DFT results

PBEsol + spin-orbit coupling + Landauer transport run on O at the Σ5 (310)[001] symmetric tilt grain boundary in bcc W, interstitial, 6.3 solute atoms per nm² (remark: the same calculation in r2SCAN missed its lab check on pure metals' clean boundaries; the solute changed the boundary's structure; may not be converged) finished: ΔRA relative to the clean boundary = 0.89 fΩ m², area-specific resistance = 2.13 fΩ m², mean electron reflection probability = 63.2 %, area-normalised Landauer conductance, G/A = 0.2969 ×10¹⁵ S/m²